Crystal; Case; Method; Remark; Result
hydroxylated m-ZrO₂(1̄11) with 4.5 bridging OH/nm²; "reaction [C2H3O2]* + Hf(NMe2)4 → NMe2* + [C2H3O2]Hf(NMe2)3* (Hf(NMe2)4 = tetrakis(dimethylamido)hafnium) at a full inhibitor layer of acetic acid (bound by AcOH + OH* → C2H3O2* + H2O; 4.5 per nm²), less one molecule per cell,, 1.33 nm² supercell"; r2SCAN+rVV10; an unconfirmed saddle; "atoms-in-molecules (AIM) charge of the reacting Zr atom at the transition state 2.63 e; atoms-in-molecules (AIM) charge of the reacting O atom at the transition state -1.32 e; atoms-in-molecules (AIM) charge of the reacting Hf atom at the transition state 2.48 e; atoms-in-molecules (AIM) charge of the reacting N atom at the transition state -1.21 e"
β-ZrF4(100); ligand transfer F* + Sn(acac)2 → acac* + SnF(acac), which hands acac to a top Zr atom (originally bonded to 6 F), 1.54 nm² cell; r2SCAN+rVV10; -; "atomic charge of the reacting Zr atom at the transition state from Bader analysis 2.87 e; atomic charge of the reacting F atom at the transition state from Bader analysis -0.72 e; atomic charge of the reacting Sn atom at the transition state from Bader analysis 1.52 e"
alpha-cristobalite SiO₂ (101) surface, single silanol coverage 4.9 /nm²; "reaction O-Zr(C5H5)(NMe2)2* + O3 → O-Zr(NMe2)2(C5H5O3)* (oxidant's insertion; following O-H* + ZrCp(NMe2)3 → O-Zr(C5H5)(NMe2)2* + HNMe2; the grafted Zr is bonded to one O of the surface), 1.63 nm² surface cell"; r2SCAN+rVV10; -; Bader partial charge of the reacting zirconium atom at the transition state 2.34 e
bare Cu(111); reaction Zr(NMe2)4 → Zr(NMe2)3* + NMe2* (Zr(NMe2)4 = tetrakis(dimethylamido)zirconium), 0.88 nm² cell; r2SCAN+rVV10; crowded by its periodic images; "atoms-in-molecules (AIM) charge of the reacting Zr atom at the transition state 2.22 e; atoms-in-molecules (AIM) charge of the reacting N atom at the transition state -1.14 e"
a-Si₃N₄ with 4.3 NH₂/nm² and 4.3 NH/nm²; reaction N-H* + Zr(NMe2)4 → N-Zr(NMe2)3* + HNMe2 (Zr(NMe2)4 = tetrakis(dimethylamido)zirconium), 1.16 nm² supercell; r2SCAN+rVV10; "crowded by its periodic images; one patch of a glass that a learned potential made; the slab has a lower form"; atoms-in-molecules (AIM) charge of the reacting Zr atom at the transition state 2.45 e